Heusler TiRu₂Al, (110) slab, 6.4 Å film by PET-MAD-S 1.6 (machine-learned potential) → surface energy σ 2.78 J/m2
CaAgNiP₂ [#119], (100) slab, 6.1 Å film by PBE (remark: doubtful: it includes the strain energy of another functional's geometry) → surface energy σ 0.94 J/m2
Ru₂PAs [#26], (010) slab, 19.4 Å film by PBE → surface energy σ 1.87 J/m2
W2MoTaN4 [P3m1], (11-20) surface, 4.3 Å film by PBE → surface energy σ 2.53 J/m2
MnCoB₂ [#31], (100) slab, 7.5 Å film by PBEsol → surface energy σ 3.36 J/m2
Si₂N₂O [#36], (110) slab, 9.4 Å film by PBE (remark: doubtful: it includes the strain energy of another functional's geometry) → surface energy σ 1.80 J/m2
Hf₄CN₂ [#119], (100) slab, 11.3 Å film by PBEsol → surface energy σ 1.77 J/m2
VNbSe₄ [#65], (100) slab, 17.3 Å film by MACE-MPA-0 (machine-learned potential) → surface energy σ 0.19 J/m2
TaRuNiAl [P4mm], (110) surface, 6.4 Å film by PBEsol (remark: doubtful: it includes the strain energy of another functional's geometry) → surface energy σ 2.17 J/m2
ReCoB [#62], (100) slab, 11.1 Å film by r2SCAN (remark: doubtful: it includes the strain energy of another functional's geometry) → surface energy σ 3.61 J/m2
Na₃Ag₂Cl₅ [#166], (11-20) slab, 8.1 Å film by PET-MAD-S 1.6 (machine-learned potential) → surface energy σ 0.36 J/m2
InAl2P3 [P3m1], (11-20) surface, 4.0 Å film by PBE+D3 (remark: doubtful: it includes the strain energy of another functional's geometry) → surface energy σ 0.78 J/m2